Computed values

Q: What does DFT (r2SCAN) give for a Ga atom (bonded to 4 O at 1.83 to 1.93 Å) in amorphous mixed oxide of indium, gallium and zinc in the atomic proportions 1:4:1 (quenched structure 5, no defects) (remark: such values missed their lab check; a learned potential made the glass; the sign means little, as η is near 1)?
A: The ⁷¹Ga C_Q is -15.5 MHz and the EFG asymmetry parameter η is 0.96.

Task: estimate the BEEF-vdW on rev-vdW-DF2 geometries result for an ordered monolayer of the carboxylic acid C8H8O2 (R-COOH → RCOO* + ½ H2, R = benzyl) on unmodified molybdenum (110) (remark: not checked against measurements; a small difference, which magnifies errors; at one density or more, a carboxylate has bent over, and binds through its carbon too).
Answer: differential reaction energy per molecule from 3.58 to 4.09 molecules/nm² (negative = favorable) -2.3 eV and differential reaction energy per molecule from 4.09 to 4.77 molecules/nm² (negative = favorable) -1.1 eV

Q: What does RPBE//rev-vdW-DF2 give for Al(CH3)F2 adsorbed on Al-terminated Ni2Al3(10-11) (remark: the same calculation in rev-vdW-DF2 missed its lab check)?
A: The E_ad (negative = bound) is -1.76 eV and the reaction energy to form it from solid aluminum and gaseous CH4, HF and H2 is -3.64 eV.

Q: What does LAK on r2SCAN geometries give for an In atom (bonded to 6 O; 2.60 Å from the defect) at an O vacancy (charge +2; the missing O was bonded to 4 In; nearest metals In at 2.2 Å, In at 2.4 Å, In at 2.6 Å, Ga at 2.7 Å and In at 2.8 Å) in amorphous mixed oxide of indium, gallium and zinc in the atomic proportions 2:3:1 (remark: such values missed their lab check, which had only other elements; a learned potential made the glass)?
A: The C_Q(¹¹⁵In) is 135 MHz.

Task: estimate the PBEsol on r2SCAN+rVV10 geometries result for a freestanding TiO2 thin film with (100) surfaces and 6 cation layers derived from the orthorhombic α-PbO2-type structure (Pbcn) (orientation given for a 4.5 × 5.5 × 4.9 Å bulk cell, each surface carrying 3 adsorbed H2O per 27 Å²) (remark: not checked against measurements; some molecules are loosely bound and turn easily; sensitive to the arrangement of H).
Answer: absolute electrostatic potential energy difference between the vacuum regions on either side of the slab 0.02 eV

Q: What does r2SCAN+rVV10 on rev-vdW-DF2 geometries give for an ordered monolayer of the amine C6H7N (R-NH2 → RNH2*, R = phenyl) on bare (10-10) surface of AlN (molecules packed at 3.24 per nm², 1 to a cell) (remark: this kind of calculation missed its lab check; such changes were mostly too negative; protons moved, so the layer isn't quite the equation's product)?
A: The work function shift ΔΦ on coating (vacuum-level step, excluding band bending) is -0.78 eV.

Task: estimate the HISS + one-dimensional multiphonon theory with HSE06 coupling result for P on Si's site in Si2N2O [Cmc21] (net spin 1 μB at charge 0 and 0 μB at charge -1) (remark: one charge is never the lowest (negative U); it has rearranged away from the named sites; one vibration describes it poorly; from an extrapolated curve; other routes probably dominate; such values missed their lab check badly, and real capture can be far faster).
Answer: direct MPE hole capture cross section at room temperature (initial charge -1) 4.2e-21 cm²

Q: What does DFT (r2SCAN) give for a Ga atom (bonded to 4 O; 2.52 Å from the defect) at interstitial H (charge -1; as a hydroxyl; nearest metals Ga at 2.4 Å, Ga at 2.5 Å, Zn at 2.5 Å, In at 2.7 Å and In at 2.7 Å) in amorphous mixed oxide of indium, gallium and zinc in the atomic proportions 3:2:1 (remark: such values missed their lab check; a learned potential made the glass; it may ionize in a larger cell; metals trap two of the electrons, and in HSE06 such forms are almost never as stable as charge +1)?
A: The ⁷¹Ga C_Q is 18.4 MHz and the EFG asymmetry parameter η is 0.81.

Task: estimate the hybrid DFT (HSE06) result for a nearest-neighbor Zr_Si–N_O pair in low quartz (silicon dioxide) (charge +2, spin 1/2, about C1 symmetry, nucleus: N with 1 O at 1.32 Å, 1 Si at 1.79 Å and 1 Zr at 2.17 Å, part of the defect and with the most spin).
Answer: p-orbital spin population in the atom's PAW sphere 0.398 electrons

Task: estimate the rev-vdW-DF2 result for NHNH* → 2 NH* on Pt(111).
Answer: r‡(N–N), breaking bond 1.88 Å, magnitude of the TS imaginary frequency with the slab atoms held fixed 509 cm-1, q_Bader(ads) at the TS -0.58 e and zero-point energy correction to the forward activation energy -0.10 eV

Task: estimate the RPBE//rev-vdW-DF2 result for the NH2* → NH* + H* step on an Ru(10-15) surface pre-dosed with 8.9 NH per nm² (1.35 nm² of surface per periodic cell) (remark: not checked against measurements; the layer rearranges into a higher form than its reference, and a lower one may exist).
Answer: reaction energy for separately adsorbed reactants and products 1.19 eV

Task: estimate the hybrid DFT (HSE06) result for a nearest-neighbor Cu_i–Zn_Si pair in diamond cubic silicon (total spin moment of 1 μB in the 0 charge state and 0 μB in the -1 charge state) (remark: such energies were too low in their lab check).
Answer: vertical photoluminescence energy for electron capture at charge 0 0.65 eV, vertical photoionization energy for electron emission from charge state -1 0.88 eV, photon energy of vertical emission on hole capture at charge -1, if radiative 0.26 eV and optical ionization energy (vertical) for hole detrapping from charge 0 0.49 eV

Q: What does r2SCAN on r2SCAN+rVV10 geometries give for the reaction Sn-O + H2O → Sn-OH + H-O of one molecule with one Sn-O bond in non-crystalline ZnSnO3 (one reaction site chosen for a low transition state: 2.15 Å bond, attacked Sn 6-fold coordinated by O, leaving O linked to 2 Sn and 1 Zn, making angles of 102° and 103° with the bond) (remark: not checked against measurements; a learned potential made the glass; other bonds change too; the search is unsure in glasses with a metal)?
A: The insertion energy of the intact molecule from the gas phase to a site beside the bond in the empty glass is -0.24 eV.

Q: What does HSE06 on r2SCAN+rVV10 geometries give for layered hexagonal (held flat) AlN with Ca on 8.33% of the cation sites and Sn on 8.33% of the cation sites (stress-free, one quasi-random Al40Ca4Sn4N48 cell) (remark: this method missed its lab check)?
A: The calculated energy band gap (counting any defect levels) is 3.2 eV.

Task: estimate the HSE06//r2SCAN+rVV10 result for hydroxylated rutile SnO2(110), with 4.7 terminal OH and 4.7 bridging OH per nm², after replacing 7.0 OH per nm² by Br (1.29 nm² cell) (remark: sensitive to the slab's thickness).
Answer: vacuum level shift relative to the unmodified surface, referenced to the electrostatic potential deep in the slab 0.74 eV

Q: What does r2SCAN + Kubo-Greenwood on PBEsol geometries give for randomly placed Sb atoms on Rh sites in rhodium metal [Fm-3m] (mean over directions with stationary atoms, 12.0 defects for every 100 sites of the host lattice)?
A: The residual (zero-temperature) resistivity is 48.0 μΩ-cm and the residual resistivity per unit defect concentration is 4.0 μΩ cm per % of sites.

Task: estimate the LAK on r2SCAN geometries result for a Ga atom (bonded to 4 O; 3.31 Å from the defect) at an O vacancy (charge +2; the missing O was bonded to 3 Ga; nearest metals Ga at 2.3 Å, Ga at 2.3 Å, Ga at 2.5 Å, Ga at 3.1 Å and Ga at 3.1 Å) in amorphous Ga2O3 (remark: such values missed their lab check; a learned potential made the glass).
Answer: ⁷¹Ga C_Q 29.1 MHz

Task: estimate the RPBE ΔSCF on r2SCAN+rVV10 geometries result for an N atom (bonded to H, N and C, and to Cu of the surface) of intact adsorbed tBuNHNH2 on Cu(111) (clean surface) (θ = 1.14 nm⁻²) (remark: not checked against measurements).
Answer: core-level N 1s binding-energy shift (relative to N bonded to H, N and C in gaseous tBuNHNH2, after adding the adsorbate-free surface's work function) 0.08 eV

Q: What does DD-r2SCAN + one-dimensional multiphonon theory with HSE06 coupling give for a nearest-neighbor Vac_Ge–As_Ge pair in diamond-cubic germanium [Fd-3m] (total spin moment of 1 μB in the -2 charge state and 0 μB in the -3 charge state) (remark: less sure for a partly filled level; depends on the cell's size; other routes probably dominate; such values missed their lab check badly, and real capture can be far faster)?
A: The direct multiphonon electron capture cross-section at room temperature, charge state -2 is 3.8e-17 cm².

Task: estimate the r2SCAN+rVV10 on rescaled r2SCAN geometries result for Br trapped at a vacancy of Si in RhSi [Pnma] (Br next to 6 Rh and 4 Si, including the vacancy's formation, Br taken from HBr with release of H2, removed Si referred to the pure element) (remark: not checked against measurements).
Answer: heat of solution without zero-point correction 3.77 eV and ZPE-corrected solution energy (ZPE from r2SCAN) 3.77 eV

Task: estimate the RPBE//rev-vdW-DF2 result for the bond scission of adsorbed CHCHCCHO that gives CHCHCCH* and O* on iridium (100) (remark: not checked against measurements).
Answer: reaction energy for separately adsorbed reactants and products -0.04 eV

Q: What does r2SCAN ΔSCF on r2SCAN+rVV10 geometries give for a C atom (in C2H3O2; bonded to 3 H and C) of reacted acetic acid (split into C2H3O2 (on Ta) and H (on O)) on non-crystalline Ta2O5 carrying 4.7 OH per nm² of surface (θ = 0.79 nm⁻²) (remark: its lab check passed, but had no case like this; one small patch, and a learned potential made the glass; the surface is metastable, as it has a lower form; other products may be lower)?
A: The C 1s BE (vs. E_vac of the adsorbate-free surface, one-point calibration to experiment) is 289.53 eV.

Task: estimate the HSE06 on r2SCAN geometries result for an O atom (bonded to 2 Ga and 2 Zn at 1.91 to 2.16 Å) in amorphous mixed oxide of indium, gallium and zinc in the atomic proportions 2:1:2 (quenched structure 7, no defects) (remark: such values missed their lab check; a learned potential made the glass).
Answer: C_Q (e²qQ/h) of ¹⁷O 1.64 MHz

Q: What does r2SCAN-D4/SMD//B3LYP-D4 give for the Si–O bond-breaking reaction of HF with the tin silicate cluster Si(OH)3-OSn(OH)3 in water (3 additional explicit water molecules, 1 M etchant, associative mechanism) (remark: this method missed its lab check; the metal has fewer neighbors than in many solids, so may react far more easily than its film; the metal may hold too few waters; forms with a further bridge, which can be much lower, were left out)?
A: The Gibbs energy of activation at 25 °C taken as the largest increase from the reactants or any preceding minimum is 39.6 kJ mol⁻¹ and the per-bond log10 TST rate (rate in s⁻¹) for 1 M etchant at T = 25 °C is 5.8.

Q: What does hybrid DFT (HSE06) give for a nearest-neighbor B_Si–Al_Si pair in 4H-silicon carbide (most favourable atomic arrangement for each defect charge) (remark: not checked against measurements)?
A: The algebraically smallest eigenvalue of P_ij, the elastic dipole tensor, in the 0 charge state (positive if the crystal expands) is -0.8 eV, the intermediate principal elastic dipole component, charge 0 (sign convention: positive = expansive) is 0.2 eV and the largest principal value of the elastic dipole tensor in charge state 0 (positive for lattice expansion) is 0.4 eV.

Task: estimate the rev-vdW-DF2 result for the band of the bend of OH bonded to two Al (the highest in wavenumber of 4 such; one mode per cell) at the reacting site before the step Ru(chd)(CO)3 → Ru(chd)(CO)2* + CO (chd = 1,3-cyclohexadiene) on hydroxylated α-Al2O3(0001), with 15.3 bridging OH per nm² (1.4 nm² cell) (remark: such values missed their lab check in r2SCAN+rVV10).
Answer: ν̃_harm 961 cm-1

Q: What does hybrid DFT (HSE06) give for a nearest-neighbor Li_i–Li_Ga pair in alpha-gallium(III) nitride (charge 0, spin 1/2, about Cs symmetry, nucleus: Ga with 4 N at 1.94 to 1.95 Å, 4.36 Å from the atom with the most spin, mean of 2 alike) (remark: the isotropic part lacks core polarization)?
A: The principal value of A(⁶⁹Ga) closest to zero is -8.31 MHz, the ⁶⁹Ga A-tensor eigenvalue of intermediate magnitude is -11.2 MHz and the largest-magnitude principal value of the ⁶⁹Ga hyperfine tensor is -11.5 MHz.

Task: estimate the rev-vdW-DF2 result for Al(CH3)2Cl adsorbed on Al/Ni-terminated NiAl(110) precovered with 7.5 CH3 per nm² (0.94 nm² cell) (remark: this method missed its lab check on clean surfaces; an adsorbed state may be short-lived; the layer has a lower arrangement that the search missed; it binds differently on the clean surface).
Answer: change in E_ads with respect to the pristine surface (positive = less strongly bound) 0.61 eV

Q: What does ωB97M-V/SMD//B3LYP-D4 give for the SiH3-SiH3 + HF reaction in water (Si–Si cleavage, cluster model of Si) (2 additional explicit water molecules, 1 M etchant, associative mechanism) (remark: this method missed its lab check)?
A: The reactant complex (RC) electronic energy relative to infinitely separated reactants is -11.4 kJ mol⁻¹, the relative electronic energy of TS1 (Si–F formation and 2 H transfers, separated reactants taken as zero) is 63.4 kJ mol⁻¹, the adduct-intermediate electronic energy measured from the reactants at infinite separation is 63.3 kJ mol⁻¹, the electronic energy of the second transition state relative to the separated reactants, Si-Si breaks and H transfer is 71.5 kJ mol⁻¹ and the product complex (PC) electronic energy relative to infinitely separated reactants is -107.0 kJ mol⁻¹.

Task: estimate the B2GP-PLYP-D3(BJ)//ωB97X-D3(BJ) result for the gas-phase dissociative ionization e⁻ + ZrH(vinyl)3 → ZrH(vinyl)2 + C2H3⁺ + 2 e⁻ (remark: not checked against measurements).
Answer: thermodynamic threshold (T = 0 K) 12.10 eV

Q: What does LAK on r2SCAN geometries give for MgZnO2 (Pmc21) with 12.5% of the Mg sites occupied by Sb (2.6×10²¹ cm⁻³) (ordered alloy, periodic neutral dopants, undoped r2SCAN lattice, site symmetry m, no SOC) (remark: not checked against measurements; the host is distorted throughout the cell; another form is close in energy, and other methods may prefer it)?
A: The net magnetisation per impurity atom is 1 μB, the magnetisation projected onto the Sb atom is 0.38 μB and the magnetic moment on the nearest neighbors of Sb is 0.22 μB.

Task: estimate the harmonic transition-state theory on r2SCAN+rVV10//rev-vdW-DF2 result for the elementary step NH3(ads) + F(ads) → NH2(ads) + HF(ads) on D023-ZrAl3(110) (Al termination) (remark: the same calculation in rev-vdW-DF2 missed its lab check on barriers).
Answer: 300 °C reverse rate constant per site at unit coverages, log10(k/s⁻¹) 6.8